Calculations on SrHgO2 [R-3m] with DFT (r2SCAN) yield an electric field gradient (EFG) V_zz at strontium nuclei of 5.65 ×10²¹ V/m², an asymmetry parameter η of the Sr EFG tensor of 0.00, a magnitude of the Sr quadrupole coupling constant of 41.7 MHz, a maximum strontium nuclear quadrupole resonance (NQR) frequency of 6.94 MHz, an electric field gradient (EFG) V_zz at oxygen nuclei of 13.4 ×10²¹ V/m² and an asymmetry parameter η of the O EFG tensor of 0.00.
With r²SCAN+rVV10, we obtain for AgHgAt2 [P-1] a mean Bader atomic volume of silver of 22.4 Å³, a mean Bader atomic volume of mercury of 29.4 Å³ and a mean Bader atomic volume of astatine of 45.6 Å³.
Calculations on Ti3PtAl2N [Fd-3m] with DFT (r2SCAN) yield a B_0 of 187 GPa.
Calculations on K2CoPt2S4 [C2/m] with DFT (r2SCAN) yield an electron DOS mass m_de of 7.0 mₑ, an effective density of states in the conduction band at 300 K of 4.7e+20 per cm³, a separation between the lowest conduction band and the next one of the same spin of 0.01 eV, an effective mass (holes) of 5.1 mₑ, a m*_DOS,h of 6.5 mₑ and an effective density of states at the valence band edge at 300 K of 4.1e+20 per cm³.
Calculations on Ba2PrOsO6 [Fm-3m] with DFT (r2SCAN) yield a mean atomic volume of 15.8 Å³/atom.
Calculations on Mg4PdAg2Au [R-3m] with DFT (r2SCAN) yield a width of the hyperbolic region of 0.00 eV and an average imaginary part of the interband relative permittivity (800–2500 nm) of 24.
With r²SCAN+rVV10, we obtain for Ba6Pd2Ga [Fmmm] an electric field gradient (EFG) V_zz at palladium nuclei of 2.92 ×10²¹ V/m², an asymmetry parameter η of the Pd EFG tensor of 0.18, a magnitude of the Pd quadrupole coupling constant of 46.6 MHz and a maximum palladium nuclear quadrupole resonance (NQR) frequency of 13.9 MHz.
With DFT (r2SCAN), we obtain for Hf3Co8Pd [R3m] an elastic stiffness constant C11 of 271 GPa, an elastic stiffness constant C12 of 143 GPa, an elastic stiffness constant C13 of 126 GPa, an elastic stiffness constant C33 of 301 GPa, an elastic stiffness constant C44 of 46.6 GPa and an elastic stiffness constant C14 of -9.0 GPa.